First-principles data

We ran DFT-PBE on ScInAlN3 (P3m1) (under biaxial strain of -1.5% in the (10-10) plane) and found that its hole effective mass (harmonic mean over directions) is 0.681 m_e.
We ran DFT-PBEsol on ScBa2NbO6 (P4/mmm) (under biaxial strain of +3% in the (001) plane) (remark: doubtful) and found that its hole effective mass (harmonic mean over directions) is 1.579 m_e.
We ran DFT-PBE on ScAl5WO12 (P1) (remark: doubtful) and found that its hole effective mass (harmonic mean over directions) is 1.471 m_e.
We ran DFT (r2SCAN) on cubic perovskite PbSnO3 (Pm-3m) (remark: doubtful) and found that its hole effective mass (harmonic mean over directions) is 1.432 m_e.
We ran WC on InGa5P3As3 (P3m1) and found that its hole effective mass (harmonic mean over directions) is 0.077 m_e.
We ran DFT-PBEsol on MgSiO3 (C2/m) (+1% biaxial strain in the (001) plane) (remark: doubtful) and found that its hole effective mass (harmonic mean over directions) is 8.751 m_e.
We ran DFT (LDA) on MgI2O6 (P2_1) and found that its hole effective mass (harmonic mean over directions) is 2.136 m_e.
When BaSrPbZrO6 (F-43m) is calculated with DFT-PBEsol (remark: doubtful), the hole effective mass (harmonic mean over directions) is 1.226 m_e.
When CdGeNP (P3m1) is calculated with DFT (LDA) (remark: doubtful: the gap is so narrow that the bands may be inverted), the hole effective mass (harmonic mean over directions) is 0.118 m_e.
When low quartz (silicon(IV) oxide) is calculated with PW91 (remark: doubtful), the hole effective mass (harmonic mean over directions) is 3.681 m_e.
We ran DFT-PBE on cubic LaAlO3 (Pm-3m) (+1.5% uniaxial strain along [110]) (remark: doubtful) and found that its hole effective mass (harmonic mean over directions) is 0.919 m_e.
We ran DFT-PBEsol on zircon-type scandium(III) phosphate (remark: doubtful) and found that its hole effective mass (harmonic mean over directions) is 2.431 m_e.
We ran WC on Ge3STe2 (P-3m1) (remark: doubtful: the gap is so narrow that the bands may be inverted) and found that its hole effective mass (harmonic mean over directions) is 0.018 m_e.
We ran DFT-PBEsol on InGa2N3 (I-4m2) (-2% uniaxial strain along [001]) and found that its hole effective mass (harmonic mean over directions) is 0.224 m_e, its strain-induced change in total energy is 2.109 meV/atom and its uniaxial normal stress (compression negative) is -2.522 GPa.
When SnWO5 (Pmc2_1) is calculated with r²SCAN+SOC, the hole effective mass (harmonic mean over directions) is 4.707 m_e.
We ran DFT-PBE on a freestanding sheet of B2PN (-0.8% uniaxial strain along the shortest lattice vector) and found that its hole effective mass (harmonic mean over directions) is 0.305 m_e, its strain-induced change in total energy is 1.304 meV/atom and its in-plane uniaxial stress (+ tensile, − compressive) is -1.348 N/m.
When GeSi11 (Cm) is calculated with DFT-PBEsol (remark: doubtful: the gap is so narrow that the bands may be inverted), the hole effective mass (harmonic mean over directions) is 0.249 m_e.
We ran LAK on Cd5ZnSSe5 (Cm) (ε_[010] = +2.4%, uniaxial) and found that its hole effective mass (harmonic mean over directions) is 0.348 m_e.
We ran DFT-PBE on In4Te2SeS (Pm) and found that its hole effective mass (harmonic mean over directions) is 0.853 m_e.
We ran DFT-PBEsol on Hf2SnO6 (I4/mmm) (at 4 gigapascals) and found that its hole effective mass (harmonic mean over directions) is 0.869 m_e.
We ran DFT-PBEsol on PbSi5N8 (R-3m) (remark: doubtful) and found that its hole effective mass (harmonic mean over directions) is 0.986 m_e.
We ran DFT (r2SCAN) on Mg2GeSiO6 (R3) (under biaxial strain of +1% in the (0001) plane) and found that its hole effective mass (harmonic mean over directions) is 2.422 m_e.
When InBiC3N6 (R3c) is calculated with DFT-PBEsol, the hole effective mass (harmonic mean over directions) is 2.355 m_e.
When ScInN2 (C2/m) (+4.5% biaxial strain in the (001) plane) is calculated with DFT-PBEsol, the hole effective mass (harmonic mean over directions) is 0.537 m_e, the strain-induced change in total energy is 42.96 meV/atom and the half-trace of the in-plane stress tensor (compression negative) is 11.52 GPa.